{"compound": "Ir21Al2Cd", "space_group": "Immm", "method": "DFT (r2SCAN)", "average DOS within approximately ±0.4 eV of the Fermi level [states/eV per atom]": 0.775, "energy relative to the composition-weighted average of Ir7Cd and Ir7Al in their Fm-3m forms [meV atom⁻¹]": -12.82}
{"compound": "Zr4FeNi", "space_group": "I422", "system": "Co_{Fe}, 1 in 4", "method": "hybrid DFT (HSE06)", "average DOS within approximately ±0.4 eV of the Fermi level [states/eV per atom]": 0.710}
{"compound": "Y2Ir3Zn", "space_group": "R-3m", "system": "V_{Ir}^0, 24-atom cell", "method": "DFT (LDA)", "average DOS within approximately ±0.4 eV of the Fermi level [states/eV per atom]": 0.681}
{"compound": "Ba8CuPt15", "space_group": "R-3m", "method": "GAM", "average DOS within approximately ±0.4 eV of the Fermi level [states/eV per atom]": 0.440}